Compound & Method & Remark & Valence band step from CdGeAs2 to RbErO2 [eV] & Conduction band step from CdGeAs2 to RbErO2 [eV] \\
\hline
rhombohedral RbErO2(10-11)/tetragonal CdGeAs2(110) & r2SCAN+rVV10 with HSE06 band edges & 4f levels left out & -3.01 & 1.63 \\